First-principles data

Within r2SCAN meta-GGA, Ga7InP8 [R3m] is found to have a formation energy of -0.5 eV/atom.
Sn4Ag4CaBa [Cmmm] was studied in HSE12s, where its D(E) averaged from about 0.4 eV below to about 0.4 eV above E_F equals 0.324 states/eV per atom.
Within PET-OMat-S (machine-learned potential), CoLaH6 [R-3m] (ε_biax = -0.5% in the (0001) plane) is found to have an E(ε) − E(0) of 0.218 meV atom⁻¹ and a mean in-plane normal stress in the tension-positive convention of -0.834 GPa.
MoW2GeC4 [P3m1] was studied in RPA@r2SCAN, where its formation energy equals 0.6 eV/atom.
Within r2SCAN meta-GGA, BaCdSn2Te4 [P2/m] is found to have a crystallographic density D_x of 6.011 g/cm^3, a nearest-neighbor distance averaged over all atoms of 3.194 Å, a lattice constant a of 7.971 Å, a cell length b of 4.591 Å, a c of 7.983 Å and an angle β between the conventional lattice vectors a and c of 109.4 deg.
Within r2SCAN meta-GGA, Al2RuPt [Fm-3m] (in the PtNiAl2 lattice) is found to have a nearest-neighbor distance averaged over all atoms of 2.575 Å and a ⟨d⟩ from the Ru site to its 8 NNs of 2.575 Å.
Within HSE06 hybrid DFT, AuCuTe2 [P3m1] (remark: without LO-TO splitting) is found to have a highest-frequency Γ mode without LO–TO splitting of 175 1/cm.
Within BEEF-vdW, Zn2MgBeS4 [P-42m] is found to have a polycrystalline longitudinal sound velocity of 6.088 km s⁻¹, a polycrystalline transverse sound velocity of 3.299 km s⁻¹ and an elastic Debye temperature θ_D of 407.4 K.